Simulation summary

With WC, we obtain for a neutral vacancy on the Sn sublattice (site 3 of 3) in Si3Sn [R3] (24-atom cell, Si-rich) (remark: doubtful: it includes the strain energy of another functional's geometry) a defect formation energy of 3.2 eV.
Calculations on a neutral O vacancy (next to 2 Hf and 1 Zr) in HfZrO4 [Cmmm] (24-atom cell, from the pure elements) with GGA-PBE yield a defect formation energy of 6.8 eV.
With PBE+D3(BJ), we obtain for a neutral vacancy on the C sublattice (site 3 of 3) in C5GeSi5Sn [Cm] (36-atom cell, from the pure elements) (remark: doubtful: it includes the strain energy of another functional's geometry) a defect formation energy of 0.3 eV.
Calculations on a neutral vacancy on the O sublattice (site 2 of 2) in Ba2O6SnZr [I4/m] (30-atom cell, from the pure elements) with GGA-PBEsol yield a defect formation energy of 4.6 eV.
Calculations on a neutral Zr-on-Si antisite in C2SiZr [R3m] (28-atom cell, from the pure elements) with SevenNet-l3i5 (machine-learned potential) yield a defect formation energy of -1.1 eV.
With r²SCAN, we obtain for a neutral vacancy on the W sublattice in S2Se2TaW [P3m1] (24-atom cell, from the pure elements) (remark: doubtful: it includes the strain energy of another functional's geometry) a defect formation energy of 5.3 eV.
With r²SCAN+D3(BJ), we obtain for a neutral vacancy on the Se sublattice (next to 3 Zr) in HfSe2Te2Zr [P3m1] (24-atom cell, from the pure elements) a defect formation energy of 4.1 eV.
Calculations on a neutral Al-on-In antisite in AlInO3 [R32] (40-atom cell, from the pure elements) with GGA-PBE yield a defect formation energy of -3.4 eV.